When the aqueous oxidation of the Si-C bond of Si(OSiH3)3-CH3 (a cluster model of a low-k organosilicate) by peracetic acid (1 M etchant, +3 explicit H2O, multi-step oxidation) is calculated with r2SCAN-D4/SMD//B3LYP-D4 (remark: this method missed its lab check), the ΔG of the reactant complex vs. separated reactants (25 °C) is 25.4 kJ mol⁻¹, the free energy of the adduct intermediate relative to the isolated reactants at 25 °C is 85.7 kJ mol⁻¹, the Gibbs energy of the second transition state relative to the separated reactants (C-O forms, Si-C breaks, O-O breaks and H transfer, 25 °C) is 107.8 kJ/mol and the free energy of the product complex with respect to the isolated reactants at 25 °C is -305.1 kJ mol⁻¹. When cyclopentadienyl on CoSi2(110) with mixed Co–Si termination (slab cell with a surface area of 1.21 nm²) is calculated with rev-vdW-DF2 (remark: not checked against measurements; a forced packing, past saturation), the average formation energy per adsorbate at a coverage of 4.9 nm⁻², relative to gas-phase CH4 and H2 is 6.35 eV. When the aqueous cleavage of the Si-N bond of Si(NH2)F2-N(SiH3)2 (a cluster model of silicon nitride) by HF with H3O⁺ (3 further explicit waters, etchant at 1 mol/L, its parts already together, associative path) is calculated with PBE0-D3(BJ)/SMD//B3LYP-D4 (remark: this method missed its lab check), the Gibbs free energy change for forming the third intermediate (adduct) from the isolated reactants at 25 °C is -71.2 kJ mol⁻¹, the free energy of the H-transfer transition state TS4 relative to the isolated reactants at 25 °C is -56.7 kJ mol⁻¹, the G(INT4, adduct) − G(separated reactants) at 25 °C is -65.3 kJ mol⁻¹, the Gibbs energy change from the separated reactants to the fifth transition state (Si–N bond rupture) at 25 °C is -40.3 kJ mol⁻¹ and the free energy of the product complex with respect to the isolated reactants at 25 °C is -72.9 kJ mol⁻¹. When the gas-phase reaction Ga(vinyl)Cl2 → GaHCl2 + C2H2 is calculated with ωB97M(2)//PBE0-D3(BJ) (remark: not checked against measurements), the molar enthalpy of reaction, Δ_rH_m, at 298 K is 174.9 kJ mol⁻¹.